{"compound": "Gd₂Ni₂O₅", "space_group": "C2/c", "method": "r2SCANh", "band gap by r2SCANh [eV]": 2.86, "excess of the least direct gap over the band gap by r2SCANh [eV]": 0.00}
{"compound": "Cu₂Zn₃(PO₄)₄", "space_group": "P1", "method": "r2SCANh", "band gap by r2SCANh [eV]": 1.43}
{"compound": "SrLaMgRuO6", "space_group": "Pc", "method": "r2SCANh", "band gap by r2SCANh [eV]": 2.22, "excess of the least direct gap over the band gap by r2SCANh [eV]": 0.11}
{"compound": "CuMg30MnO32", "space_group": "P4/mmm", "method": "r2SCANh", "band gap by r2SCANh [eV]": 1.45}